* 3R-TaS2 [R3m]: r2SCAN+rVV10 (remark: the magnetic order is undecided) maximum local moment m$_{max}$ 0.31 μB, magnitude of the spin polarization at the Fermi level 55 %
* Mn4 Nb2 O9 [P$\bar{3}$c1, #165]: r2SCAN maximum local moment m$_{max}$ 4.10 μB, μ_0M_s 0.00 T, energy of the lowest non-ferromagnetic order relative to the ferromagnetic state -70 meV per magnetic atom [measured: ordered moment 5 μB (ordered corundum, for Mn)]